Computed values

[LAK on r2SCAN geometries] amorphous InGaO_x (In/Ga = 2/1), O atom (bonded to 3 In at 2.07 to 2.10 Å), pristine, quenched model 2 (remark: such values missed their lab check; a learned potential made the glass): electric quadrupole coupling constant C_Q of the O-17 nucleus = 2.87 MHz
[r2SCAN ΔSCF on r2SCAN+rVV10 geometries] bare NiSi (010) substrate (Pnma axes, b < a, c), surface Ni atom (bonded to 6 Si; 1.4 Å below the surface's top heavy atom; one of 4 alike) (remark: its lab check passed, but had no case like this; the thin slab distorts; the surface is metastable, as it has a lower form): Ni 2p3/2 chemical shift referenced to the substrate's own Ni 2p3/2 line = -0.25 eV, initial-state Ni 2p3/2 chemical shift referenced to the substrate signal = -0.17 eV, ΔBE_final(Ni 2p3/2) vs. substrate peak = -0.08 eV
[RPBE on rescaled r2SCAN geometries] Mo (Im-3m), free-standing 2.11 nm diameter [111] nanowire, 61 atoms per repeat (remark: this method missed its lab check on elements' work functions): work function = 4.26 eV
[r2SCAN+rVV10] bare Cu(111), bis(ethylcyclopentadienyl)ruthenium adsorbed on a full inhibitor layer of butylamine (bound by BuNH2 → C4H10N* + ½ H2; 6.1 per nm²), 1.48 nm² cell: d(C_mol···H_inh), shortest = 2.77 angstrom, height of the precursor Ru atom above the topmost heavy atom of the undisturbed layer = 4.8 angstrom, net QTAIM (Bader) charge of the adsorbed species = 0.01 e
[PBEsol ΔSCF on r2SCAN+rVV10 geometries] bare NiAl (110) substrate, Cl atom (bonded to Al, and to Al of the surface) of intact adsorbed AlMe2Cl, adsorbate coverage of 1.08 per nm² (remark: not checked against measurements): core-level Cl 2p3/2 binding-energy shift (relative to Cl bonded to Al in gaseous AlMe2Cl, after adding the adsorbate-free surface's work function) = -1.86 eV
[HSE06 on r2SCAN geometries] amorphous InGaO_x (In/Ga = 3/1), O atom (bonded to 3 In and 1 Ga at 1.95 to 2.30 Å), pristine, quenched model 4 (remark: such values missed their lab check; a learned potential made the glass): electric quadrupole coupling constant C_Q of the O-17 nucleus = -2.29 MHz
[rev-vdW-DF2] Pt(111) with adsorbed CH4: change in zero-point energy upon adsorption = 0.02 eV, Bader net charge Q_ads = 0.00 e, adsorption-induced work function change at a coverage of one adsorbate per 1.29 nm² = -0.09 eV, highest adsorbate normal-mode frequency (harmonic approximation) = 3047 1/cm
[r2SCAN+rVV10] hydrogenated amorphous silicon nitride (a-SiN:H, 20 at.% H, Si44N62H26 supercell), one Ne atom, lowest-energy site in one cell, centered 2.27 Å from the nearest atom of the pristine glass, shortest contact Ne–H 2.31 Å (remark: not checked against measurements; the glass is a bond-switching model): solution energy E_sol (gas-phase reference, negative = bound) = -0.07 eV, zero-point energy correction to the solution energy = 0.02 eV
[RPBE on rescaled r2SCAN geometries] iridium (Fm-3m, #225), unsupported (111) film with a thickness of 0.67 nm, made, d = 3 ML, current parallel to [10-1], T = 300 K (remark: not checked against measurements): ballistic conductance per width G/W at -0.2 eV relative to the Fermi level = 18.7 G₀/nm, ballistic conductance per width G/W at -0.1 eV relative to the Fermi level = 18.3 G₀/nm, ballistic conductance per width G/W at +0.1 eV relative to the Fermi level = 17.7 G₀/nm, ballistic conductance per width G/W at +0.2 eV relative to the Fermi level = 17.4 G₀/nm
[r²SCAN] low-density amorphous InGaZnO4 (5.24 g/cm³), In atom (bonded to 5 O; 3.84 Å from the defect) at an O vacancy (charge +2; the missing O was bonded to 2 Ga and 1 Zn; nearest metals Zn at 1.7 Å, Ga at 2.6 Å, Ga at 2.8 Å, Ga at 3.6 Å and Ga at 3.7 Å) (remark: not checked against measurements; a learned potential made the glass; includes a lasting rearrangement of the glass; without the cell's charged background, about 0.2 eV higher per unit of positive charge; with the core hole its sign may differ): initial-state In 1s core-level binding energy shift relative to the In average in the defect-free film = -0.06 eV, In 1s binding energy shift in the initial-state approximation, relative to the same atom without the defect = 0.06 eV
[r²SCAN] amorphous multicomponent oxide with In, Ga and Zn cations in a mole ratio of 10:1:1, O atom (bonded to 3 In and 1 Ga; 3.03 Å from the defect) at interstitial H (charge -1; as H on metal; nearest metals In at 1.9 Å, In at 2.2 Å, In at 2.6 Å, In at 3.2 Å and In at 3.3 Å) (remark: not checked against measurements; a learned potential made the glass; usually not the lowest form at this charge; without the cell's charged background, about 0.2 eV higher per unit of positive charge; with the core hole its sign may differ): initial-state O 1s core-level binding energy shift relative to the O average in the defect-free film = 0.11 eV, O 1s binding energy shift in the initial-state approximation, relative to the same atom without the defect = -0.07 eV
[r2SCAN+rVV10] bare wurtzite ZnO(10-10), reaction ZnCl2* + N2H4(g) → ZnCl2(N2H4)* at a top Zn atom (originally bonded to 3 O), 1.34 nm² cell (remark: not checked against measurements; a state may be metastable): ΔE_uptake of the ligand = -1.84 eV
[transition-state theory on r2SCAN+rVV10] bare TiN(100), tricarbonyl(trimethylenemethane)ruthenium adsorbed on a full inhibitor layer of trimethoxy(propyl)silane (bound by Si(nPr)(OMe)3 → SiC5H13O2* + CH3O*; 1.7 per nm²), less one molecule per cell,, 1.78 nm² cell, gas at 10 Pa (remark: not checked against measurements; with estimated vibrations): log10 of the equilibrium site occupancy (fraction of sites) by the intact molecule at 250 °C, neglecting reactions = 0.0
[r²SCAN] c-silicon, substitutional Pt, overall spin moment 0 μB when the defect charge is 0, 1 μB when it is -1 (remark: the spin is unsure; such energies were too low in their lab check): vertical photoionisation energy for electron release from charge state -1 = 0.21 eV, E_em for hole capture at q = -1 (vertical, if radiative) = 0.56 eV
[ωB97M-V/SMD//B3LYP-D4] second transition state for W–O bond cleavage in WO2(OH)-OWO2OH (WO3 cluster model) by HF in aqueous solution, 3 further explicit waters, etchant at 1 mol/L, a path on which the metal first binds the new group; at this point: W-O breaks: W-O WBO (bond to leaving group) = 0.04, IAO atomic charge at the W centre = 2.13 e, IAO charge q(O) of the leaving atom = -0.73 e
[PBE0-D3(BJ)//ωB97X-D3(BJ) (ωB97X-V for some structures)] product complex of the vapor-phase ligand redistribution MoOF4 + AlCl3 → MoOClF3 + AlCl2F, 2S+1 = 1 (remark: not checked against measurements): enthalpy at 298 K with respect to the infinitely separated reactants = -125.0 kJ/mol
[r²SCAN] alpha-alumina (R-3c, #167), P on the Al site, q = 0, point group C3: P–O separation averaged over 3 neighbours of the defect's phosphorus atom (80-site supercell, single-k-point sampling) = 1.734 angstrom, total spin magnetic moment = 0 Bohr magnetons
[GGA-PBEsol] yttrium-doped HfO2, monoclinic P21/c polymorph, 6.25% cation-site substitution, 1.56% of O sites vacant as compensation, lattice-matched to the polar phase's (001) plane under +2% biaxial strain, own minimum-energy orientation, cation disorder from a single Hf30Y2O63 SQS (remark: not checked against measurements): smallest pseudocubic lattice constant = 5.134 angstrom, middle pseudocubic lattice parameter = 5.136 angstrom, longest cell edge in the pseudocubic setting = 5.346 angstrom
[RPBE//rev-vdW-DF2] reaction SiH3N(CH3)2* → SiH2N(CH3)2* + H* on Ni-terminated δ-Ni2Si(100) (axes b < a < c) precovered with 1.3 iPr-amd per nm², 1.57 nm² cell, iPr-amd: N,N'-diisopropylacetamidinate (remark: the layer rearranges into a higher form than its reference, and a lower one may exist): TS energy vs. gas-phase reactant = -0.10 eV
[transition-state theory on HSE06-D3(BJ)//r2SCAN+rVV10] amorphous HfO2 with 6.7 OH per nm², reaction O-[C5H13O2Si]* + Hf(OtBu)4 → O-Hf(OtBu)3* + [C5H13O2Si]OtBu* (Hf(OtBu)4 = tetrakis(tert-butoxo)hafnium) at a full inhibitor layer of trimethoxy(propyl)silane (bound by Si(nPr)(OMe)3 + H* → SiC5H13O2* + CH4O; 2.5 per nm²), 1.19 nm² cell, gas at 10 Pa (remark: not checked against measurements; a higher saddle may lie on the way; an unconfirmed saddle; crowded by its periodic images; one patch of a glass that a learned potential made; with estimated vibrations): E_a(from adsorbed state, 250 °C) in the Arrhenius rate law = 3.35 eV, log10 of the first-order rate constant for reaction of the adsorbed species, in s⁻¹, at 250 °C = -23.5, log10 of forward reaction events per site per second at 250 °C, disregarding the reverse reaction = -32.3
[GGA-PBEsol] the Σ59 (553)[1-10] symmetric tilt grain boundary in CsCl-type RuAl (remark: not checked against measurements): grain boundary energy = 1.470 J/m2
[r²SCAN] ZrCo2Si2 (I4/mmm): unit-cell parameter a = 3.719 angstrom, c-axis length = 9.6016 angstrom
[LAK] Lu3BC3 (Cmcm, #63), r2SCAN-relaxed structure, a < b < c: Fermi velocity averaged over the Fermi surface = 4.59 ×10⁵ m/s
[r²SCAN] ordered Hf0.5Zr0.5O2 (Pc, #7), N on the O site neighboring a vacancy on the O sublattice, ordered phase of the alloy, minimum-energy defect configuration at each q (remark: its two charges lie on unlike sites or axes; not checked against measurements): acceptor ionization energy (0/-) = 3.31 eV, d(E_T − E_V)/dp, 0/-1 level = 0 meV/GPa, pressure coefficient of the depth of the (0/-1) charge transition level below the conduction band edge = 13 meV/GPa
[rev-vdW-DF2 with HSE06 band edges] ferroelectric lithium tantalate, As interstitial, each chemical potential set to the energy per atom of the pure element (remark: a lower state may be missing; the guest may have taken a host atom's site; not checked against measurements): defect formation energy at mid-gap = 1.15 eV, defect charge state q (E_F at midgap) = 3 e
[r²SCAN] amorphous Ga2O3, O atom (bonded to 3 Ga at 1.83 to 1.90 Å) (the lower in coupling of 2 such), pristine, quenched model 4 (remark: such values missed their lab check; a learned potential made the glass): electric quadrupole coupling constant C_Q of the O-17 nucleus = 4.95 MHz, EFG asymmetry parameter η = 0.32
[transition-state theory on RPBE with r2SCAN+rVV10's prefactor] a single Au adatom on Au(111) under 1.5% of biaxial compression (remark: not checked against measurements; only a scale, as the barrier is under 3 kT): per-path rate constant for hopping in the lowest-barrier direction at 250 °C = 1.5e+11 s⁻¹, per-path rate constant for hopping in the lowest-barrier direction at 400 °C = 2.4e+11 s⁻¹
[r2SCAN+rVV10] SiCl4 adsorbed at the fluorinated (-111) face of monoclinic ZrO2, 18.0 F per square nanometre, molecular adsorption, coverage 0.75 nm⁻² (remark: not checked against measurements; the surface is metastable, as it has a lower form): energy of adsorption, negative when adsorption is favorable = -0.46 eV
[r2SCAN+rVV10] SiC (4H polytype, (000-1) face, H-covered), reaction Al(CH3)3(g) + H* → Al(CH3)2* + CH4(g) (exchange with a surface group; the two bonds swap partners) at a surface C atom, in-plane supercell area of 0.98 nm² (remark: charges from the smooth valence density): q_Bader(reacting H) at the TS = 0.15 e, q_Bader(reacting Al) at the TS = 2.29 e
[r²SCAN] substitutional W on the Ni site in amorphous Ni50Ta50, mean across local environments, one per site (remark: this method missed its lab check; a learned potential made the glass; only 1 site gave a value; sites were chosen for an easy hop of the host's atom): vacancy-hop activation energy relative to Ni self-diffusion (migration barrier difference minus binding energy) = 0.23 eV
[PBEsol on HSE06 geometries] amorphous InGaZnO4 capped with amorphous SiO2 (model no. 2), mean line of the regular O atoms inside the amorphous InGaZnO4 in a stack (remark: one small model of the interface): standard deviation of the initial-state O 1s core-level shift across atoms = 0.33 eV
[DFT-LDA] MgO in the rock-salt structure with Be occupying 2 of the 16 Mg sites in the cell, one quasi-random cell, (001) film at -2% biaxial strain, space group P1, pseudocubic axes a ≤ b, single domain at 0 K and fixed strain (remark: the same calculation in r2SCAN+rVV10 missed its lab check; r2SCAN+rVV10 misses the rise in permittivity seen in real (Be,Mg)O films): mean static relative permittivity = 10.2, out-of-plane static κ = 11.4, static κ along the a axis = 8.87, static dielectric constant along b = 10.5, static permittivity ε_c = 11.4